crystal & space group & system & functional & electron work function [eV] \\
\hline
orthorhombic SrNiGe(100) & Pnma & spin polarisation off & DFT-r2SCAN & 3.03 \\
cubic TaNb6Sb(201) & Pm-3 & - & DFT-r2SCAN & 4.15 \\
tetragonal Lu2Cu2Sn(201) & P4/mbm & - & DFT-r2SCAN & 3.73 \\
orthorhombic Hf2N(111) & Pnnm & - & DFT-r2SCAN & 4.01 \\